DFT (r2SCAN) predicts that PdTiO4 [P2_1/c] (treated as non-magnetic) has a theoretical density of 5.72 g cm⁻³ and an atomisation energy per atom of 5.22 eV atom⁻¹. DFT (r2SCAN) gives L12 Pt3Sn a theoretical density of 17.92 g cm⁻³, a decomposition energy (negative if stable) of -48 meV/atom, an atomisation energy per atom of 5.47 eV atom⁻¹ and a N(EF) of 0.30 per eV per atom. DFT (r2SCAN) gives Mg3FeInN4 [P2/m] a theoretical density of 4.56 g cm⁻³ and an atomisation energy per atom of 4.03 eV atom⁻¹. DFT (r2SCAN) gives Th2Rh2Ga [Immm] a theoretical density of 11.53 g cm⁻³, an atomisation energy per atom of 6.01 eV atom⁻¹ and a N(EF) of 0.741 per eV per atom. DFT (r2SCAN) gives PdGe2 [Pnnm] a theoretical density of 7.92 g cm⁻³, a decomposition energy (negative if stable) of 103 meV/atom, an atomisation energy per atom of 4.13 eV atom⁻¹ and a N(EF) of 0.34 per eV per atom. DFT (r2SCAN) gives Sr2FeAuS4 [Pmc2_1] a theoretical density of 4.82 g cm⁻³, a decomposition energy (negative if stable) of 66 meV/atom and an atomisation energy per atom of 4.30 eV atom⁻¹. r²SCAN+rVV10 predicts that Hg2Zn3Te5 [P-4m2] has a theoretical density of 6.69 g cm⁻³, a decomposition energy (negative if stable) of 12 meV/atom and an atomisation energy per atom of 2.28 eV atom⁻¹. r²SCAN+rVV10 predicts that ordered InTe0.5Se2.5 [P1] has a theoretical density of 5.48 g cm⁻³, a decomposition energy (negative if stable) of 24 meV/atom, an atomisation energy per atom of 3.07 eV atom⁻¹ and a N(EF) of 0.02 per eV per atom. DFT (r2SCAN) predicts that NbV2Mn4Ga [I4/mmm] has a theoretical density of 7.22 g cm⁻³, a decomposition energy (negative if stable) of 80 meV/atom, an atomisation energy per atom of 4.11 eV atom⁻¹ and a N(EF) of 0.44 per eV per atom. DFT (r2SCAN) predicts that AuRuO2 [Pmn2_1] has a theoretical density of 10.95 g cm⁻³, a decomposition energy (negative if stable) of 61 meV/atom, an atomisation energy per atom of 4.68 eV atom⁻¹ and a N(EF) of 0.37 per eV per atom. r²SCAN+rVV10 gives SrMgAsF [P4/nmm] a theoretical density of 4.17 g cm⁻³, a decomposition energy (negative if stable) of 14 meV/atom and an atomisation energy per atom of 4.24 eV atom⁻¹. DFT (r2SCAN) gives Y3Cu4 [Immm] a theoretical density of 6.10 g cm⁻³, a decomposition energy (negative if stable) of 17 meV/atom, an atomisation energy per atom of 4.22 eV atom⁻¹ and a N(EF) of 0.70 per eV per atom. DFT-PBEsol gives Mg2Co6C [Fm-3m] a theoretical density of 7.06 g cm⁻³, a decomposition energy (negative if stable) of 89 meV/atom and a N(EF) of 1.33 per eV per atom. r²SCAN+rVV10 gives (AsF3)(BF3) [R3] a theoretical density of 2.99 g cm⁻³, a decomposition energy (negative if stable) of 22 meV/atom and an atomisation energy per atom of 4.47 eV atom⁻¹. r²SCAN+rVV10 gives MnV5Te6 [P-31m] a theoretical density of 6.49 g cm⁻³, a decomposition energy (negative if stable) of 6 meV/atom and an atomisation energy per atom of 4.19 eV atom⁻¹. DFT (r2SCAN) predicts that ScIn2S4 [Imma] has a theoretical density of 4.09 g cm⁻³, a decomposition energy (negative if stable) of 83 meV/atom, an atomisation energy per atom of 4.13 eV atom⁻¹ and a N(EF) of 0.40 per eV per atom.